Within SCAN, BaIr6NbSi4 (space group P6/mmm) (remark: doubtful: it includes the strain energy of another functional's geometry) is found to have an E_form of -0.48 eV atom⁻¹. V2PAsS6 (space group Cm) was studied in r²SCAN (remark: doubtful: it includes the strain energy of another functional's geometry), where its E_form equals -0.66 eV atom⁻¹. Within LDA, CsKMgSe2 (space group P-4m2) is found to have an E_form of -0.89 eV atom⁻¹. InGaNSb (space group Cm) was studied in GGA-PBEsol, where its E_form equals 0.35 eV atom⁻¹. AlPbPt3Zn3 (space group Amm2) was studied in LDA (remark: doubtful: it includes the strain energy of another functional's geometry), where its E_form equals -0.25 eV atom⁻¹. In the lab, Zn2Zr (Fd-3m) shows a formation enthalpy of -148 kJ/mol (298 K). C15 Zn2Zr (space group Fd-3m) was studied in GGA-PBE, where its E_form equals -0.28 eV atom⁻¹. Ga3In2Sb6Ti (space group Pmm2) was studied in GGA-PBEsol, where its E_form equals 0.00 eV atom⁻¹. ordered Al2S1.5Se1.5 (space group P2/m) was studied in r2SCAN+D3(BJ), where its E_form equals -1.07 eV atom⁻¹. HgZn5Se3Te3 (space group P3m1) was studied in PET-OMAD-S+D3(BJ) (machine-learned potential), where its E_form equals -0.36 eV atom⁻¹. Within r²SCAN, AlIn3N6Sc2 (space group Fmmm) (Fmmm configuration, 50% heteroatomic pairs) is found to have an E_form of -0.84 eV atom⁻¹. NbSi4Zr3 (space group Pmmm) was studied in GGA-PBEsol, where its E_form equals -0.56 eV atom⁻¹. Within SevenNet-0 (machine-learned potential), L12 Ni3Mn (space group Pm-3m) is found to have an E_form of -0.10 eV atom⁻¹.